{"compound": "Al3ScC3 (0001)", "space_group": "No. 194", "method": "r2SCAN+rVV10", "remark": "may be polar", "E_surf [J m⁻²]": 2.1}
{"compound": "MgZnSi2P4", "space_group": "I-4", "method": "an optimally tuned hybrid (PBE-based, with a spin-orbit correction)", "excess of the minimum direct energy gap over Eg as predicted by the optimally tuned hybrid [eV]": 0.00}
{"compound": "La4Sr3Ge13", "space_group": "No. 63", "method": "DFT (r2SCAN)", "calculated density [g/cm^3]": 5.85, "E_hull (compound itself excluded from the hull) [meV per atom]": 40, "E_coh [eV per atom]": 4.25, "D(EF) [per eV per atom]": 0.41}
{"compound": "Pt4La", "space_group": "No. 191", "method": "DFT (r2SCAN)", "cell volume per atom [Å³/atom]": 19}
{"compound": "Zr3As", "space_group": "No. 86", "method": "DFT (r2SCAN)", "enthalpy of formation [eV per atom]": -0.8}
{"compound": "LiGeSeS", "space_group": "P21/c", "method": "r2SCAN+D4", "modulus of rigidity (G) [GPa]": 15, "Young's modulus E [GPa]": 37}
{"compound": "Ruddlesden-Popper TiSr2O4", "system": "gap: HSE06, wavelength: 589, thickness: 500", "method": "r2SCAN with independent particles and HSE06's gap, where absorption reaches 1 per μm", "remark": "by direct transitions alone, 0.32 eV above the indirect gap", "photon energy at α = 1 × 10⁴ cm⁻¹ [eV]": 3.84}
{"compound": "AlNi7Zn7LiO16", "space_group": "No. 160", "method": "r2SCAN+U", "enthalpy of formation [eV per atom]": -1.6}
{"compound": "Al5LiSb4Te2 (100)", "space_group": "No. 5", "method": "r2SCAN+rVV10", "E_surf [J m⁻²]": 0.5}
{"compound": "Sn4ZnPt5Pd4Sc5 (11-20)", "space_group": "No. 160", "method": "DFT (r2SCAN)", "work function φ [eV]": 4.0}
{"compound": "Ga9Ba11C60", "space_group": "No. 8", "method": "r2SCAN+rVV10", "magnetic moment [μ_B/atom]": 0.0}
{"compound": "Al3PtTa2", "space_group": "No. 194", "method": "DFT (r2SCAN)", "enthalpy of formation [eV per atom]": -0.7}
{"compound": "θ-Ni2Si", "space_group": "P63/mmc", "system": "(11-20) surface, no spin", "method": "DFT (r2SCAN)", "work function φ [eV]": 5.1, "measured": "Ni2Si (Pnma): work function 4.9 eV"}
{"compound": "ordered BaSc2OsSn0.5Ge0.5", "space_group": "No. 129", "method": "DFT (r2SCAN)", "cell volume per atom [Å³/atom]": 25}
{"compound": "Na2CuVO4", "space_group": "Pc", "method": "DFT (r2SCAN)", "enthalpy of formation [eV per atom]": -2.0}
{"compound": "Sn3AgSr", "space_group": "No. 107", "system": "neutral strontium vacancy, strontium-rich environment", "method": "DFT (r2SCAN)", "defect formation energy [eV]": 2.4}
{"compound": "Ba3KSiS3", "space_group": "No. 217", "method": "DFT (r2SCAN)", "cell volume per atom [Å³/atom]": 33}
{"compound": "HgNa2SiO4", "space_group": "No. 7", "method": "DFT (r2SCAN)", "r2SCAN electronic dielectric constant": 3.18}
{"compound": "Li5Cs2SbTe2", "space_group": "No. 139", "method": "HSE06+D3", "theoretical band gap [eV]": 1.9}
{"compound": "Al17PdCo21Te2", "space_group": "No. 160", "method": "DFT (r2SCAN)", "remark": "the magnetic order is undecided", "magnetic moment [μ_B/atom]": 0.3}
{"compound": "Al4Sc6N3", "space_group": "No. 123", "method": "DFT (r2SCAN)", "theoretical band gap [eV]": 0.0}
{"compound": "GaIn13MnMgLiAs16", "space_group": "No. 1", "method": "r2SCAN+rVV10", "remark": "the magnetic order is undecided", "magnetic moment [μ_B/atom]": 0.1}
{"compound": "Al5Cr2V5O18", "space_group": "P-3", "system": "(0001) surface", "method": "DFT (r2SCAN)", "remark": "may be polar", "E_surf [J m⁻²]": 1.7}
{"compound": "GdCu18In9Ga8O36", "space_group": "P1", "method": "DFT (r2SCAN)", "enthalpy of formation [eV per atom]": -1.4}